formula & symmetry & case & theory & remark & result \\
\hline
Co4 Hf1 Si4 Zr1 & C2/m & - & r2SCAN & - & density of electronic states g(E) within roughly 0.2 eV on either side of the Fermi level 0.439 states/eV per atom \\
S2 Se2 Sn1 W1 & P$\bar{6}$m2 & - & PBE & - & density of electronic states g(E) within roughly 0.2 eV on either side of the Fermi level 0.295 states/eV per atom \\
Ca1 Ni2 P2 & I4/mmm & +3.6% strain applied along the [001] axis & r2SCAN & - & density of electronic states g(E) within roughly 0.2 eV on either side of the Fermi level 0.450 states/eV per atom \\
Ir1 Pd3 & C2/c & - & LAK & - & density of electronic states g(E) within roughly 0.2 eV on either side of the Fermi level 1.343 states/eV per atom \\
Mo1 N4 Nb2 Ti1 & P$\bar{3}$m1 & - & PBE & - & density of electronic states g(E) within roughly 0.2 eV on either side of the Fermi level 0.410 states/eV per atom \\
dihafnium sulfide (Hf$_{2}$S) & P6$_{3}$/mmc & at a pressure of 8 GPa & r2SCAN & doubtful: the average over energy may be far from the value at the Fermi level itself, and can even change the other way & density of electronic states g(E) within roughly 0.2 eV on either side of the Fermi level 0.360 states/eV per atom \\
TiVO3 & R3c & - & r2SCAN & not the ground state & density of electronic states g(E) within roughly 0.2 eV on either side of the Fermi level 0.357 states/eV per atom; DOS spin polarization near E$_{F}$ 24.47 %; highest spin moment of any atom 1.645 Bohr magnetons \\
In2 S1 Te1 & R$\bar{3}$m & at a pressure of 1 GPa & WC & - & density of electronic states g(E) within roughly 0.2 eV on either side of the Fermi level 0.461 states/eV per atom; mean magnitude of the group velocity on the Fermi surface 7.639 10⁵ m/s \\